{"formula": "MgCd5Zn6S9Se3", "sg": "#8", "case": "long dopant–dopant distance", "xc": "HSE06 hybrid DFT", "theoretical widest DOS gap near the Fermi level EF [eV]": 1.795, "theoretical energy gap between occupied and unoccupied states [eV]": 1.795}
{"formula": "Ca5Ge3O11", "sg": "#2", "case": "Ga-on-Ge substitution (Ga_Ge) (site 2 of 3), substitution level 1/6", "xc": "HSE06 hybrid DFT", "theoretical widest DOS gap near the Fermi level EF [eV]": 2.904, "theoretical energy gap between occupied and unoccupied states [eV]": 2.101, "net spin magnetic moment per cell [Bohr magnetons]": 1, "largest local magnetic moment (spin contribution) [Bohr magnetons]": 0.768}